DFT-r2SCAN run on SrMg4Ag5 (P4/mmm) finished: elastic constant (C11) = 61.3 GPa, elastic constant (C12) = 56.7 GPa, elastic constant (C13) = 49.3 GPa, elastic constant (C33) = 91.2 GPa, elastic constant (C44) = 30.6 GPa, elastic constant (C66) = 47.1 GPa
DFT-r2SCAN run on AuGe3La2Rh4 (P-4m2) finished: nearest neighbours (Rh–Ge) = 2.42 Å, nearest neighbours (Rh–Au) = 2.65 Å, nearest neighbours (La–Rh) = 3.16 Å
DFT-r2SCAN run on In3Sc3Zr2 (Immm) finished: field gradient Vzz (Zr) = 0.94 ×10²¹ V/m², field gradient's asymmetry (Zr) = 0.58, quadrupole coupling size (Zr) = 3.98 MHz, highest NQR line (Zr) = 1.13 MHz
r2SCAN+rVV10 run on C14H8ClCrHgNO3 (P21) finished: electrons per atom (filled shells, Hg 5d) = 9.8, band centre from the valence band top (filled shells, Hg 5d) = -6.18 eV, electrons per atom (filled shells, C 2p) = 2.7, band centre from the valence band top (filled shells, C 2p) = -5.49 eV, electrons per atom (filled shells, O 2p) = 4.5, band centre from the valence band top (filled shells, O 2p) = -5.99 eV
DFT-r2SCAN run on IrLa4Si (P21/m) finished: magnetic moment = 0.11 μB per atom
DFT-r2SCAN run on In8IrO8 (Fm-3m) finished: unscreened plasma energy of free electrons = 1.01 eV, lowest plasmon = 13.57 eV, sunlight absorbed by an opaque piece = 78 %, daylight through a 10 nm film = 81 %, mean interband ε2 from 800 to 2500 nm = 4.8
DFT-r2SCAN run on beta-Cu7PSe6 finished: energy above hull = 79 meV/atom, cohesive energy = 3.39 eV/atom, density = 6.18 g/cm³
DFT-r2SCAN run on Ga2Th (P6/mmm) finished: bulk modulus = 101 GPa
r2SCAN+rVV10 run on GeTe2Y3 (Immm) finished: mean Bader basin volume (Y) = 16.8 Å³, mean Bader basin volume (Ge) = 36.7 Å³, mean Bader basin volume (Te) = 40.1 Å³
r2SCAN+U run on O4TaV (C2/m) finished: mean Bader basin volume (Ta) = 9.6 Å³, mean Bader basin volume (V) = 8.1 Å³, mean Bader basin volume (O) = 14.5 Å³
DFT-r2SCAN run on CuFePt3 (C2/c) finished: nearest neighbours (Fe–Pt) = 2.63 Å, nearest neighbours (Pt–Cu) = 2.64 Å
DFT-r2SCAN run on Fe2MnV3 (P4/mmm) finished: elastic constant (C11) = 238 GPa, elastic constant (C12) = 52.8 GPa, elastic constant (C13) = 53.0 GPa, elastic constant (C33) = 239 GPa, elastic constant (C44) = 99.0 GPa, elastic constant (C66) = 99.4 GPa
DFT-r2SCAN run on PdPtV6 (Pm-3) finished: volume = 13.8 Å³ per atom
DFT-HSE06 run on PdZr6N4 (Cmcm) finished: calculated band gap = 0.00 eV
DFT-r2SCAN run on CuO12Sr4Ti3 (Im-3m) finished: magnetic moment = 0.07 μB per atom
DFT-r2SCAN run on BaGeSnZn2 (I4mm) finished: quadrupole coupling size (Ge) = 35.3 MHz, highest NQR line (Ge) = 5.89 MHz